formula	system	method	remark	etch product desorption energy [eV]
(011̄2) surface of InF₃	reaction In(hfac)2* + F* → In vacancy + InF(hfac)2(g) at a top In atom (originally bonded to 6 F), 1.17 nm² cell	r2SCAN+rVV10	not checked against measurements; a state may be metastable; crowded by its periodic images	3.75
(101̄4) surface of NiCl₂	reaction NiI2* → Ni vacancy + NiI2(g) at a top Ni atom (originally bonded to 5 Cl), 1.44 nm² cell	RPBE//r2SCAN+rVV10	not checked against measurements	0.99
β-ZrF4(100)	reaction Zr(PMe3)* + 4 F* → Zr vacancy + ZrF4(PMe3)(g) at a top Zr atom (originally bonded to 6 F), 1.54 nm² cell	HSE06-D3(BJ)//r2SCAN+rVV10	not checked against measurements	3.90
clean (110) facet of rutile-structured TiO₂	reaction Ti(acac)4* + 4 H* (on O) → Ti vacancy holding 4 H + Ti(acac)4(g) at a top Ti atom (originally bonded to 5 O), 1.15 nm² cell	HSE06-D3(BJ)//r2SCAN+rVV10	not checked against measurements; a state may be metastable; crowded by its periodic images; sensitive to the slab's thickness	3.45
α-AlF3(11-20)	reaction Al(Me2amd)2* + F* → Al vacancy + AlF(Me2amd)2(g) (Me2amd = N,N'-dimethylacetamidinate) at a top Al atom (originally bonded to 5 F), 1.39 nm² cell	HSE06-D3(BJ)//r2SCAN+rVV10	not checked against measurements	5.28
(110) surface of MgF₂	reaction Mg(hfac)2* → Mg vacancy + Mg(hfac)2(g) at a top Mg atom (originally bonded to 5 F), 1.58 nm² cell	ωB97M-V//r2SCAN+rVV10	not checked against measurements; a state may be metastable	4.32
bare β-Ga2O3(010)	reaction Ga(CF3COO)3* + 3 H* (on O) → Ga vacancy holding 3 H + Ga(CF3COO)3(g) at a top Ga atom (originally bonded to 3 O), 1.37 nm² cell	RPBE//r2SCAN+rVV10	not checked against measurements; a state may be metastable; crowded by its periodic images; the surface is metastable, as it has a lower form	2.07
amorphous Al₂O₃ film surface carrying 7.2 fluorine atoms per nm²	reaction Al(HCOO)2* + F* → Al vacancy + AlF(HCOO)2(g) at a top Al atom (originally bonded to 2 O and 2 F), 1.11 nm² cell	ωB97M-V//r2SCAN+rVV10	not checked against measurements; a state may be metastable; one patch of a glass that a learned potential made; the surface is metastable, as it has a lower form	3.22
(0001) surface of LaF₃	reaction La(SCH3)* + 2 F* → La vacancy + LaF2(SCH3)(g) at a top La atom (originally bonded to 9 F), 1.33 nm² cell	HSE06-D3(BJ)//r2SCAN+rVV10	not checked against measurements	6.32
CoCl₂(101̄4) with one added CoCl₂ unit	reaction Co(py)2* + 2 Cl* → CoCl2(py)2(g) (py = pyridine) at the added Co atom (originally bonded to 4 Cl), 1.49 nm² cell	ωB97M-V//r2SCAN+rVV10	not checked against measurements	1.81
(110) surface of ZnF₂	reaction Zn(CH3)2* → Zn vacancy + Zn(CH3)2(g) at a top Zn atom (originally bonded to 5 F), 1.65 nm² cell	HSE06-D3(BJ)//r2SCAN+rVV10	not checked against measurements; a state may be metastable	0.54
(111)-oriented bixbyite In₂O₃ with a clean surface	reaction In(SCH3)3* + 3 H* (on O) → In vacancy holding 3 H + In(SCH3)3(g) at a top In atom (originally bonded to 5 O), 1.78 nm² cell	r2SCAN+rVV10	not checked against measurements; a state may be metastable	3.43
fluorinated wz-ZnO(101̄0), 11.9 F nm⁻²	reaction Zn(CH3)2* → Zn vacancy + Zn(CH3)2(g) at a top Zn atom (originally bonded to 4 F and 1 O), 1.34 nm² cell	rev-vdW-DF2//r2SCAN+rVV10	not checked against measurements; a state may be metastable; the surface is metastable, as it has a lower form	0.87
(001) surface of SnF₄	reaction SnCl4* → Sn vacancy + SnCl4(g) at a top Sn atom (originally bonded to 6 F), 1.65 nm² cell	r2SCAN+rVV10	not checked against measurements; a state may be metastable	2.08
δ-ZnCl2(100)	reaction Zn(acac)* + Cl* → Zn vacancy + ZnCl(acac)(g) at a top Zn atom (originally bonded to 4 Cl), 1.82 nm² cell	r2SCAN+rVV10	not checked against measurements	2.29
ScF₃(100), fivefold site	reaction Sc(py)* + 3 F* → Sc vacancy + ScF3(py)(g) (py = pyridine) at a top Sc atom (originally bonded to 5 F), 1.62 nm² cell	rev-vdW-DF2//r2SCAN+rVV10	not checked against measurements; the vacancy's form may be peculiar to r2SCAN+rVV10	5.16